First-principles data

* amorphous InGaZnO4, Ga atom (bonded to 4 O; 3.38 Å from the defect) at interstitial H (charge -1; as a hydroxyl; nearest metals Zn at 2.4 Å, Zn at 2.6 Å, In at 2.8 Å, In at 2.8 Å and In at 2.9 Å): r2SCAN (remark: such values missed their lab check; a learned potential made the glass; it may ionize in a larger cell; metals trap two of the electrons, and in HSE06 such forms are almost never as stable as charge +1) quadrupole coupling C_Q of ⁷¹Ga 10.7 MHz, field-gradient asymmetry η 0.50